{"compound": "nickel", "space_group": "Fm-3m", "system": "foreign Cd atom on the (111) crystal face, cadmium adatom in a threefold fcc hollow of the terrace, coverage of one atom per 7.3 Å of step, on unreconstructed vicinal (332) with terraces of width 11.3 Å and close-packed B steps exposing triangular microfacets", "method": "DFT (PBEsol)", "remark": "not checked against measurements; on a coarse k-mesh", "energy above the most favorable adatom position on the terrace [eV]": 0.00}
{"compound": "copper", "space_group": "Fm-3m", "system": "foreign Ru atom on the (111) crystal face, ruthenium adatom in a threefold fcc hollow of the terrace, coverage of one atom per 7.6 Å of step, on unreconstructed vicinal (332) with terraces of width 11.7 Å and close-packed B steps exposing triangular microfacets", "method": "DFT (PBEsol)", "remark": "not checked against measurements; on a coarse k-mesh", "energy above the most favorable adatom position on the terrace [eV]": 0.04}
{"compound": "Pd", "space_group": "Fm-3m", "system": "solute Cd on the (111) surface, unreconstructed, with the A step (close-packed, with a square microfacet), on the vicinal (557) surface with terraces 13.4 Å wide, one Cd per 8.2 Å of step, with Cd as an adatom on the terrace, in an fcc hollow", "method": "DFT (PBEsol)", "remark": "not checked against measurements; on a coarse k-mesh", "energy above the most favorable adatom position on the terrace [eV]": 0.02}
{"compound": "ruthenium", "space_group": "P63/mmc", "system": "foreign Sn atom on the (0001) crystal face, Sn terrace adatom in the fcc position, close-packed type A step with a fourfold microfacet, unreconstructed (01-19) vicinal slab, step types alternating between A and B, terraces of mean width 10.5 Å, 8.1 Å of step length per Sn atom", "method": "DFT (PBEsol)", "remark": "not checked against measurements; on a coarse k-mesh", "energy above the most favorable adatom position on the terrace [eV]": 0.10}